Computed values

With optB88-vdW//r²SCAN+rVV10, we obtain for the reaction [CH2O]* + Mo(NtBu)2(NMe2)2 → NMe2* + [CH2O]Mo(NtBu)2(NMe2)* (Mo(NtBu)2(NMe2)2 = bis(tert-butylimido)bis(dimethylamido)molybdenum) at a full inhibitor layer of trimethoxy(propyl)silane (bound by Si(nPr)(OMe)3 → SiC5H13O2* + CH2O* + ½ H2; 2.0 per nm²), less one molecule per cell, on clean tungsten (110) surface (1.48 nm² of surface per supercell) (remark: not checked against measurements; an unconfirmed saddle; the reference layer relaxed to a lower form) an E$_{TS}$ − E(separated reactants) of -0.70 eV and an activation barrier from the adsorbed state of 0.94 eV.

Calculations on the reaction MoCl5 → MoCl4* + Cl* at a full inhibitor layer of HCOOH (bound by HCOOH + OH* → CHO2* + H2O; 4.5 per nm²), less one molecule per cell, on a-Al$_2$O$_3$ with a surface OH coverage of 7.2 per nm² (1.11 nm² of surface per supercell) with HSE06-D3(BJ)//r²SCAN+rVV10 (remark: not checked against measurements; from a constrained structure, not a true saddle; one patch of a glass that a learned potential made; the slab has a lower form) yield an E$_{TS}$ − E(separated reactants) of 0.22 eV, an activation barrier from the adsorbed state of 1.81 eV and an increase in TS energy caused by the inhibitor, relative to the uninhibited surface, each at its best site of 2.19 eV.